DFT results

HSE06-D3(BJ)//r2SCAN+rVV10 predicts that the reaction Al* + 3 F* + 2 NH3(g) → Al vacancy + AlF(NH2)2(g) + 2 HF(g) at a top Al atom (originally bonded to 3 O and 3 F) on fluorinated α-Al2O3 (0001) surface with an F coverage of 15.3 nm⁻² (1.37 nm² cell) (remark: r2SCAN+rVV10 missed its lab check on which materials etch) has a net reaction energy per atom removed of 6.36 eV. r²SCAN predicts that a freestanding (100) thin film (t = 0.8 nm) of Al2Cu (I4/mcm) (8 atomic layers, both faces Al-terminated and cut 1.09 Å above the next Al layer, 300 K, current along [001], by projection on atomic spheres) has a relative contribution of atomic layer 5 from the top (aluminum) to the ballistic conductance of 8.1 % and a relative contribution of atomic layer 6 from the top (copper) to the ballistic conductance of 23.5 %.